Calculated properties

## a-InGaO (In:Ga = 1:2), O atom (neighbours In at 2.12 Å (which has 5 O), In at 2.12 Å (6 O), Ga at 2.13 Å (5 O), In at 2.20 Å (6 O)), pristine, quenched model 5, 1 eV broadening, energies calibrated against the measured ZnO peak
r2SCAN with a full core hole results
remark: not checked against measurements; a learned potential made the glass
peak absorption cross section at the oxygen K edge (1st peak out of 4): 0.89 Mb
O K-edge XAS intensity at the top of peak 2 of 4 (as a cross section): 0.71 Mb
oxygen K-edge X-ray absorption cross section at peak 3 of 4: 0.72 Mb
oxygen K-edge X-ray absorption cross section at peak 4 of 4: 0.86 Mb

## Ru(0001)-p(2×2)-O (θ = 1/4, hcp sites), N atom (bonded to C and Mo, and to 2 Ru of the surface) of intact adsorbed Mo(NtBu)2(NMe2)2, θ = 0.57 nm⁻²
r2SCAN on r2SCAN+rVV10 geometries results
Bader effective charge of nitrogen in the ground state: -1.07 e
final-state partial charge on N from Bader analysis, including the charge of the core hole: -1.10 e
extra electrons in the adsorbate's Bader volumes with the core hole relative to the ground state (overestimate of charge transfer): 0.90

## germanium, pair made of carbon on a lattice site and a vacancy, at the measured lattice, charge -3, spin 1/2, about Cs symmetry, nucleus: C with 3 Ge at 1.99 to 2.00 Å, part of the defect and with the most spin
r2SCAN on HSE06 geometries results
net unpaired spin inside the atomic Voronoi polyhedron: 0.570 electrons

## CoCp2 adsorbed on Co/Si-terminated CoSi(100) precovered with 3.8 I per nm², slab cell with a surface area of 1.56 nm²
RPBE//rev-vdW-DF2 results
remark: the same calculation in rev-vdW-DF2 missed its lab check on clean surfaces; the search may have missed a lower arrangement of the layer
chemisorption or physisorption energy (negative if bound): -0.50 eV
adsorption energy penalty vs. the clean surface (positive = weaker binding): -0.22 eV

## titanium aluminide [P4/mmm], L1₀, in-plane biaxial tension on (100) with εxx = εyy and σzz = 0, z normal to the plane
PBEsol results
mean in-plane Cauchy stress at a biaxial strain of 0.8%: 1.22 GPa
mean in-plane Cauchy stress at a biaxial strain of 2%: 2.74 GPa
mean in-plane Cauchy stress at a biaxial strain of 4%: 5.18 GPa
mean in-plane Cauchy stress at a biaxial strain of 6%: 7.26 GPa
mean in-plane Cauchy stress at a biaxial strain of 8%: 8.64 GPa
mean in-plane Cauchy stress at a biaxial strain of 9%: 8.95 GPa

## zirconia [P2₁/c], cleavage along the (010) plane, isostructural with baddeleyite, a < b < c, beta = 99 deg, cleavage plane between adjacent O layers 0.08 Å apart in the bulk
r2SCAN results
remark: on a k-mesh that may miss the band edges
computed energy gap Eg with the separation across the cleavage plane rigidly increased by 1.05 Å: 2.83 eV
computed energy gap Eg with the separation across the cleavage plane rigidly increased by 1.4 Å: 2.66 eV
computed energy gap Eg with the separation across the cleavage plane rigidly increased by 1.9 Å: 2.45 eV
computed energy gap Eg with the separation across the cleavage plane rigidly increased by 2.6 Å: 2.30 eV
computed energy gap Eg with the separation across the cleavage plane rigidly increased by 3.6 Å: 2.27 eV

## α-cristobalite SiO2(101) with 4.9 single silanols per nm², O atom (in C3H11AlNO3; bonded to 2 O) of the adsorbed product of the step O-AlH2(NMe3)* + O3 → O-AlH(NMe3)(OOOH)* (earlier: AlH3(NMe3) binds at O-H and loses H as H2), coverage 0.61 per nm²
r2SCAN ΔSCF on r2SCAN+rVV10 geometries results
remark: its lab check passed, but had no case like this; the product may have lower forms
O 1s BE shift from the substrate line (initial-state part only): 3.77 eV

## gas-phase ligand exchange CrO2Cl2 + Al(N(CH3)2)3 → CrO2(N(CH3)2)Cl + Al(N(CH3)2)2Cl
ωB97M-V//ωB97X-D3(BJ) results
remark: not checked against measurements
reaction enthalpy ΔHr (298 K): -107.3 kJ mol⁻¹
ΔG_rxn (100 °C, 1 bar): -115.3 kJ mol⁻¹
ΔG_rxn (200 °C, 1 bar): -117.2 kJ mol⁻¹
ΔG_rxn (300 °C, 1 bar): -119.1 kJ mol⁻¹
ΔG_rxn (400 °C, 1 bar): -120.9 kJ mol⁻¹

## amorphous In-Ga-Zn-O (In:Ga:Zn = 1:3:6), Ga atom (bonded to 4 O; 3.54 Å from the defect) at an O vacancy with one H 3.7 Å away (charge -1; as H on metal; the missing O was bonded to 1 Ga and 3 Zn; the metals nearest to the vacant site are Ga at 1.3 Å, Ga at 1.7 Å, Zn at 2.3 Å, Zn at 3.3 Å and Zn at 3.4 Å)
HSE06 on r2SCAN geometries results
remark: such values missed their lab check; a learned potential made the glass; metals trap two of the electrons, and in HSE06 such forms are almost never as stable as charge +1; the sign means little, as η is near 1
⁷¹Ga quadrupole coupling C_Q (eQV_zz/h): -14.1 MHz

## substitutional Ta replacing one N atom at a depth of 4.8 Å beneath the N-terminated ε-TaN(101̄1) surface, Ta does not stay on-site when relaxed
BEEF-vdW on rescaled rev-vdW-DF2 geometries results
remark: the same calculation in rev-vdW-DF2 missed its lab check on pure metals; metastable, as a structure with a displaced host atom lies over 1 eV lower
substitution energy E_sub, Ta on N site, μ_Ta = μ(bulk Ta), μ_N = μ(NH₃, gas) − 3/2 μ(H₂): 9.93 eV

## amorphous In-Ga-Zn-O (In:Ga:Zn = 2:3:1), Ga atom (bonded to 4 O; 3.94 Å from the defect) at an O vacancy (charge +2; the missing O was bonded to 2 Ga and 1 Zn; nearest metals Ga at 2.0 Å, Zn at 2.1 Å, Zn at 2.7 Å, Ga at 3.2 Å and Ga at 3.2 Å)
r2SCAN results
remark: such values missed their lab check; a learned potential made the glass; includes a lasting rearrangement of the glass
⁷¹Ga quadrupole coupling C_Q (eQV_zz/h): 15.6 MHz
quadrupolar asymmetry parameter ηQ: 0.57

## fragmentation of surface-bound RhCl(CO) into surface-bound RhCl and CO on the (211) face of rhodium initially covered by 5.6 CO/nm², slab cell with a surface area of 1.07 nm²
optB88-vdW//rev-vdW-DF2 results
remark: the same calculation in rev-vdW-DF2 missed its lab check on clean surfaces' barriers; the saddle has no imaginary mode on a rigid slab; the saddle is mainly another motion than the bond's breaking
reverse barrier referenced to the products adsorbed separately: 0.13 eV
ΔETS relative to the clean surface (gas-phase reference for both): 0.45 eV

## SiHCl2 adsorbed on Si-terminated tetragonal MoSi2(112) precovered with 3.6 (Cp) per nm², slab cell with a surface area of 1.65 nm²
rev-vdW-DF2 results
remark: the layer rearranges into a higher form than its reference, and a lower one may exist; the search may have missed a lower arrangement of the layer
net QTAIM charge on the adsorbate: -0.26 e
ΔΦ (after minus before adsorption): 0.21 eV
highest harmonic wavenumber of the adsorbate: 2127 cm⁻¹

## disilicon dinitride oxide, knocked-on silicon atom, sinoite-type, a > b > c, 3 N + 1 O coordinated site, 200 atoms, T = 0 K, PKA direction [-1 0.3 -0.33], 23° off the closest bond, passing 0.6 Å from the O atom 1.5 Å ahead
r2SCAN molecular dynamics results
remark: this method missed its lab check in oxides; from the kinematics of one head-on collision with a free atom
lowest Xe ion impact energy that can deliver the threshold recoil for any residual damage: 53.6 eV
electron beam energy threshold for any lasting displacement damage: 306 keV

## Zn/Ta(100) (single adatom)
PBEsol results
remark: the same calculation in r2SCAN+rVV10 missed its lab check on barriers
adatom migration barrier for hopping in the most favorable direction: 0.666 eV

## shorted capacitor of polar (Pca21) Hf0.5Zr0.5O2 (001) on Ti-ended TiN(111) and under Ta-ended TaN(111), 8 cation planes thick, ordered alloy, rock-salt TiN and rock-salt TaN strained to fit the film, abrupt single-domain model, polarization counted from cubic fluorite
r2SCAN+rVV10 results
remark: not checked against measurements; an electrode reconstructed
change in mean electron barrier of both interfaces on polarization reversal (Pup − P_down): 0.73 eV
energy per unit area for upward polarization relative to downward: -0.47 J m-2
top electrode (TE) bias at which neither polarisation direction is energetically favoured (first-order approximation): 0.42 V

## amorphous InGaZnO4 of low density (4.75 g/cm³), Zn atom (neighbours O at 2.00, 2.00, 2.04 and 2.18 Å; H at 1.88 Å; nearest metal In at 3.14 Å; 1.88 Å from the defect) at two interstitial H from a split H2 (charge 0; as one H on metal and a hydroxyl; the metals nearest to either H are Zn at 1.9 Å, In at 1.9 Å, Ga at 2.4 Å, In at 2.5 Å and Zn at 3.2 Å)
HSE06 on r2SCAN geometries results
remark: such values missed their lab check; a learned potential made the glass
C_Q(⁶⁷Zn): 12.2 MHz
quadrupolar asymmetry parameter ηQ: 0.65

## Ga dangling-bond centre with two As and one O neighbours near the interface of Al₂O₃ and cation-terminated In₀.₅Ga₀.₅As(001), 0.5 Å into the In0.5Ga0.5As from interface 2, the lower cation-terminated (001) face of In0.5Ga0.5As against Al2O3, total charge -1, reaction: Ga-H → H in one of that atom's back bonds
r2SCAN results
remark: one path at one site in one model; the bonds that change differ from those named; not checked against measurements
energy of the initial state relative to the neutral passivated site alone and an electron at the conduction edge of In0.5Ga0.5As: 0.86 eV
energy of the transition state relative to the neutral passivated site alone and an electron at the conduction edge of In0.5Ga0.5As: 2.12 eV
energy of the final state relative to the neutral passivated site alone and an electron at the conduction edge of In0.5Ga0.5As: 1.71 eV

## amorphous In-Ga-Zn-O (In:Ga:Zn = 3:1:2), O atom (bonded to 1 In and 3 Zn; 3.91 Å from the defect) at an O vacancy (charge +2; the missing O was bonded to 2 In and 1 Zn; nearest metals Zn at 2.2 Å, In at 2.6 Å, In at 2.6 Å, Zn at 2.9 Å and In at 3.1 Å)
r2SCAN results
remark: not checked against measurements; a learned potential made the glass; without the cell's charged background, about 0.2 eV higher per unit of positive charge; with the core hole its sign may differ
O 1s binding energy shift in the initial-state approximation, relative to the O mean in the pristine film: 0.27 eV
initial-state chemical shift of the O 1s XPS binding energy from the same atom's defect-free value: 0.33 eV

## bare anatase TiO2(101), reaction ZnEt* → Zn* + Et* (further dissociation; following ZnEt2 → ZnEt* + Et*; the grafted Zn is bonded to two O of the surface), 1.16 nm² cell
ωB97M-V//r2SCAN+rVV10 results
remark: not checked against measurements
energy of the products relative to the reactants: 1.25 eV
best-site reaction energy to the product, among the sites sampled: 1.17 eV

## gaseous Mo(O)Et, name: ethyloxomolybdenum
binary-encounter-Bethe (BEB) theory on G0W0 levels//ωB97X-D3(BJ) results
remark: not checked against measurements
total EI cross section (8 eV): 0.0829 Å²
total EI cross section (10 eV): 0.602 Å²
total EI cross section (12 eV): 1.37 Å²
total EI cross section (15 eV): 3.01 Å²
total EI cross section (20 eV): 5.91 Å²
total EI cross section (30 eV): 9.83 Å²

## 2H-molybdenum disulfide [P6₃/mmc], pair made of nitrogen incorporated on the sulfur sublattice and rhenium incorporated on the molybdenum sublattice, 2H polytype, at the measured lattice, charge 0, Cs symmetry, local vibrational mode: the 3rd highest of 4
RPBE results
ω_harm: 530 cm⁻¹

## diffusion of the interstitial O along the (110) twin boundary in MnP-type NiSi
r2SCAN results
remark: not checked against measurements; some host atoms leave their sites in the lowest form
migration energy barrier in the [001] direction: 1.21 eV
migration energy barrier in the [11̄0] direction: 1.21 eV
lowest activation energy for migration along the boundary minus that in the bulk: 0.64 eV
migration barrier in the easiest direction minus the bulk's, plus the segregation energy: -0.12 eV

## wurtzite cadmium selenide [P6₃mc], lead incorporated on the cadmium sublattice
HSE06 results
remark: spin-orbit coupling matters here, and is left out; a charge may not be stable
trap level Et − Ev (+1/+2): 0.26 eV
trap depth Ec − Et (+1/+2): 1.33 eV

## P(CH₃)₂ on η2-CuAl(001) with mixed Al/Cu termination (cell axes ordered b < c < a)
rev-vdW-DF2 results
net QTAIM charge on the adsorbate: -0.75 e
adsorption-induced work function change at a coverage of one adsorbate per 1.23 nm²: -0.44 eV
highest harmonic wavenumber of the adsorbate: 3016 cm⁻¹

## splitting of surface-bound HCHO into surface-bound CH₂ and O on the molybdenum (110) surface already carrying 2.3 cyclopentadienyl ligands per square nanometer, slab cell with a surface area of 1.75 nm²
optB88-vdW//rev-vdW-DF2 results
remark: the same calculation in rev-vdW-DF2 missed its lab check on clean surfaces' barriers
Ea from the adsorbed reactant: 0.43 eV
reverse barrier referenced to the products adsorbed separately: 2.11 eV

## pristine (111) facet of Al, ordered monolayer of the carboxylic acid C19H38O2 (R-COOH → RCOO* + ½ H2, R = octadecyl), surface density 4.15 molecules per nm², 2 in each cell
rev-vdW-DF2 results
remark: not checked against measurements
substrate work function before coating: 4.25 eV

## 4H-silicon carbide [P6₃mc], pair made of scandium incorporated on the silicon sublattice and a missing carbon atom, hk pair with h on the C sublattice and k on the Si sublattice, net magnetic moment 0 μB when the charge is +1 and 1 μB when it is 0
r2SCAN results
remark: such values missed their lab check
relaxation energy in charge state +1, from the equilibrium geometry of charge state 0: 0.45 eV
dimensionless Huang–Rhys coupling constant S for the defect relaxing in charge state +1 from its charge 0 geometry: 9.4
ħΩ (charge +1, +1/0 configuration coordinate): 42 meV
relaxation energy in charge state 0, from the equilibrium geometry of charge state +1: 0.43 eV
dimensionless Huang–Rhys coupling constant S for the defect relaxing in charge state 0 from its charge +1 geometry: 9.0
ħΩ (charge 0, +1/0 configuration coordinate): 42 meV

## the transition state of the gas-phase oxidative addition Rh(C2H4)2(acac) + Si2H6 → Rh(C2H4)2(SiH3)2(acac), singlet path; acac: acetylacetonate
ωB97X-D3(BJ) results
magnitude of ν_imag: 152 cm⁻¹
net Hirshfeld charge on the first reactant moiety: 0.14 e

## the product complex of the gas-phase ligand exchange Ti(CH3)3Cl + Al(CH3)3 → Ti(CH3)4 + Al(CH3)2Cl, singlet
ωB97M-V//ωB97X-D3(BJ) results
remark: not checked against measurements
enthalpy relative to the separated reactants at 298 K: -33.8 kJ mol⁻¹

## gaseous Mo(NtBu)Br2, name: dibromo(tert-butylimido)molybdenum
G0W0@ωB97X-D3(BJ)//ωB97X-D3(BJ) results
remark: not checked against measurements
IE of occupied level 19, numbered from the top with degenerate levels merged: 16.3 eV
IE of occupied level 20, numbered from the top with degenerate levels merged: 18.5 eV
IE of occupied level 21, numbered from the top with degenerate levels merged: 23.0 eV
IE of occupied level 22, numbered from the top with degenerate levels merged: 23.3 eV
IE of occupied level 23, numbered from the top with degenerate levels merged: 23.6 eV
IE of occupied level 24, numbered from the top with degenerate levels merged: 27.6 eV

## gaseous Ni(OH)(Me-amd), name: (N,N'-dimethylacetamidinato)(hydroxo)nickel
binary-encounter-Bethe (BEB) theory on G0W0 levels//ωB97X-D3(BJ) results
remark: not checked against measurements
total EI cross section (8 eV): 0.00335 Å²
total EI cross section (10 eV): 0.346 Å²
total EI cross section (12 eV): 1.14 Å²
total EI cross section (15 eV): 2.87 Å²
total EI cross section (20 eV): 6.90 Å²
total EI cross section (30 eV): 13.0 Å²